Computed values

Crystal, System, Method, Remark, Result
SiO₂(101) surface in the α-cristobalite phase with a silanol number of 4.9 OH/nm² (single silanols), "etch step (*O)3SiF + HF(g) → (*O)2SiF2 + *OH (HF breaking the Si-O back bond; biaxially strained by -2%), 1.57 nm² slab model", HSE06-D3(BJ)//r²SCAN+rVV10 with a ωB97M-V cluster correction, r2SCAN+rVV10 missed its lab check on barriers; a lower path may exist, activation barrier (from the adsorbed state) 1.73 eV; transition-state energy (relative to the separated reactants) 1.10 eV; reverse barrier 0.89 eV
bare (110) facet of InP, "etch step (*Cl)(*PCl)InCl2 → the surface without it + InCl3(g) (InCl3 leaving; once the site has reacted with 3 Cl2), A = 1.47 nm² per surface cell", rev-vdW-DF2//r²SCAN+rVV10, not checked against measurements; a lower path may exist; it's only for a move to another site; the saddle may be that of another motion, "activation barrier 0.50 eV; reverse barrier (from the adsorbed products) 0.50 eV; overall barrier (largest rise from any state to a later one, desorption included) 1.43 eV"
clean Ge(111)-(2×2) adatom reconstruction, "reaction GeH3C4H9(g) → GeH2C4H9* + H* (dissociative adsorption; GeH2C4H9 goes to the Ge adatom and H to the Ge rest atom) at an adatom and the nearest rest atom (bare Ge and bare Ge), lateral cell area of 1.66 nm²", r²SCAN+rVV10, this method missed its lab check on barriers, activation barrier (from the adsorbed state) 0.97 eV; transition-state energy (relative to the separated reactants) 0.47 eV; reverse barrier 1.74 eV; overall barrier (largest rise from any state to a later one) 0.97 eV
Si(100)-2×1 surface with one OH and one H per dimer and all OH groups aligned on one side of the row, "reaction O-H* + O-AlMe(OiPr)* → (O)2Al(OiPr)* + CH4 (later ligand exchange; following O-H* + AlMe2(OiPr) → O-AlMe(OiPr)* + CH4; the grafted Al is bonded to one O and one OH of the surface), lateral cell size 1.18 nm²", HSE06-D3(BJ)//r²SCAN+rVV10 with a ωB97M-V cluster correction, r2SCAN+rVV10 missed its lab check on barriers, activation barrier 0.98 eV; reverse barrier (from an intermediate) 1.44 eV
non-crystalline Si₃N₄ with surface concentrations [NH₂] = 4.3 nm⁻² and [NH] = 4.3 nm⁻², "etch step (*N)2(*NH)Si(NH2) + HF(g) → (*N)2SiF(NH2)···*NH2 (HF adding across the Si-N back bond (to *NH), with a neighbouring group of the surface as the proton's relay), reacting Si with initial Si–N 1.71, 1.71, 1.81, 1.85 Å, 1.16 nm² supercell", RPBE//r²SCAN+rVV10, "r2SCAN+rVV10 missed its lab check on barriers; a higher saddle may lie on the way; its edge-sharing tetrahedra may be unusually reactive; one patch of a glass that a learned potential made; one site of one small amorphous model; the saddle covers only a later part of the step; the surface is metastable, as it has a lower form", activation barrier (from the adsorbed state) 1.60 eV
Si₀.₅Ge₀.₅(100)-2×1 capped with one Cl per dimer atom, "etch step H(g) → H (on its neighbour Si), with the surface's Si-Si parted (the first reaction of H• near the Si-Si back bond of (*Ge)(*GeCl)(*Si)SiCl), A = 1.22 nm² per surface cell", rev-vdW-DF2//r²SCAN+rVV10, r2SCAN+rVV10 missed its lab check on barriers; a lower path may exist; another bond may react more easily; one random arrangement of the alloy; semilocal DFT tends to lower or remove radicals' barriers; the saddle may be that of another motion, activation barrier (from the adsorbed state) 0.03 eV; transition-state energy (relative to the separated reactants) -0.04 eV; reverse barrier 1.08 eV; overall barrier (largest rise from any state to a later one) 0.03 eV
bare beta-Mo₂N(001), "etch step *NH + HBr(g) → Br (on 3 Mo) + *NH-H (HBr splitting its H-Br bond; once the site has reacted with 1 HBr), A = 1.44 nm² per surface cell", rev-vdW-DF2//r²SCAN+rVV10, "not checked against measurements; a barrierless path may exist; a higher saddle may lie on the way; a lower path may exist; its electronic state is in doubt; r2SCAN+rVV10's magnetism here may be an artefact; the saddle covers only a later part of the step; the surface is metastable, as it has a lower form", activation barrier (from the start of the path) 1.45 eV; transition-state energy (relative to the separated reactants) -1.27 eV
otherwise clean (110)-oriented GaAs surface, "reaction Ga(C2H5)2* → GaC2H5* + H* + C2H4(g) (β-hydride elimination; the group's β H atom goes to a surface Ga atom that is three or more bonds from its site) at two bonded surface atoms (Ga-H and As-Ga(C2H5)2), lateral cell area of 1.35 nm²", rev-vdW-DF2//r²SCAN+rVV10, not checked against measurements, "activation barrier 1.25 eV; reverse barrier (from the adsorbed products) 0.50 eV; overall barrier (largest rise from any state to a later one, desorption included) 1.26 eV"
"hydroxylated ZrO₂ (monoclinic) (1̄11), 4.5 bridging OH/nm^2", "reaction O-H* + Ta(NtBu)(NEt2)3 → O-Ta(NtBu)(NEt2)2* + HNEt2 (first ligand exchange), lateral cell area of 1.33 nm²", HSE06-D3(BJ)//r²SCAN+rVV10, r2SCAN+rVV10 missed its lab check on barriers; a barrierless path may exist, "activation barrier (from the adsorbed state) 0.04 eV; transition-state energy (relative to the separated reactants) -1.80 eV; reverse barrier (from the adsorbed products) 1.12 eV; overall barrier (largest rise from any state to a later one, desorption included) 0.27 eV"
"hydroxylated bixbyite Y2O3(111), with 3.1 bridging OH per nm²", "reaction O-H* + O-Y(C5H5)2* → (O)2Y(C5H5)* + CpH (later ligand exchange; following O-H* + YCp3 → O-Y(C5H5)2* + CpH; the grafted Y is bonded to one O and one OH of the surface), 1.94 nm² cell", RPBE//r²SCAN+rVV10, r2SCAN+rVV10 missed its lab check on barriers, activation barrier 1.58 eV; reverse barrier (from the adsorbed products) 0.26 eV
bare (100) facet of MgO, "ligand transfer O* + WOF4 → O-WOF3* + F*, which hands F to a top Mg atom (originally bonded to 5 O), A = 1.41 nm² per surface cell", rev-vdW-DF2//r²SCAN+rVV10, not checked against measurements; a higher saddle may lie on the way; the saddle may be that of another motion, activation barrier (from the adsorbed state) 2.26 eV; transition-state energy (relative to the separated reactants) -0.15 eV; reverse barrier 0.05 eV
(110) surface of RuAl with 4.0 terrace Cl per nm², "etch step *RuCl + *Cl → RuCl2(g) (the Ru is an adatom, and takes Cl from the terrace), A = 1.00 nm² per surface cell", rev-vdW-DF2//r²SCAN+rVV10, not checked against measurements; its electronic state is in doubt; r2SCAN+rVV10's magnetism here may be an artefact, activation barrier 0.81 eV
a-La₂Si₂O₇, "reaction La-O + H2S → La-SH + H-O of one molecule with one La-O bond, for one 2.41 Å bond chosen for a low-energy transition state, attacked La bonded to 7 O, leaving O bonded to 1 Si and 2 La at 97° and 121° to that bond", rev-vdW-DF2 on r²SCAN+rVV10 geometries, "barely checked against measurements; a learned potential made the glass; other bonds change too; probably about 0.2 eV too low, to judge by coupled cluster on molecules; the search is unsure in glasses with a metal; includes the molecule's move from another atom, where it may react more easily; the attacked bond doesn't fully break", activation barrier (from the molecule's lowest state beside the bond) 0.13 eV
hydroxylated m-HfO₂(001) slab carrying 7.6 bridging OH groups per square nanometre, "reaction O-H* + O-Ta(NtBu)(NEt2)2* → (O)2Ta(NtBu)(NEt2)* + HNEt2 (later ligand exchange; following O-H* + Ta(NtBu)(NEt2)3 → O-Ta(NtBu)(NEt2)2* + HNEt2; the grafted Ta is bonded to two O and one OH of the surface), lateral cell size 1.06 nm²", HSE06-D3(BJ)//r²SCAN+rVV10, r2SCAN+rVV10 missed its lab check on barriers, activation barrier 1.15 eV; reverse barrier (from the adsorbed products) 1.19 eV
"hydroxylated anatase-phase TiO₂ (001), terminal OH site density 4.7 per nm²", "reaction O-Ti(OMe)3* + H2O → O-Ti(OH)(OMe)2* + MeOH (co-reactant's ligand exchange; following O-H* + Ti(OMe)4 → O-Ti(OMe)3* + MeOH; the grafted Ti is bonded to one O and one OH of the surface), lateral cell area of 1.28 nm²", ωB97M-V//r²SCAN+rVV10, r2SCAN+rVV10 missed its lab check on barriers; a higher saddle may lie on the way; the barrier may be largely the molecule's release from another site; the saddle covers only a later part of the step, "activation barrier (from the adsorbed state) 0.92 eV; transition-state energy (relative to the separated reactants) 0.15 eV; overall barrier (largest rise from any state to a later one, desorption included) 1.39 eV"
hydroxylated α-Al₂O₃(0001) with 15.3 bridging OH/nm², "reaction O-H* + Cu(acac)2 → O-Cu(acac)* + Hacac (first ligand exchange), lateral cell area of 1.37 nm²", RPBE//r²SCAN+rVV10, r2SCAN+rVV10 missed its lab check on barriers; a lower path may exist; the saddle may be that of another motion, "activation barrier (from the adsorbed state) 1.59 eV; transition-state energy (relative to the separated reactants) 2.08 eV; reverse barrier (from the adsorbed products) 0.38 eV; overall barrier (largest rise from any state to a later one, desorption included) 2.08 eV"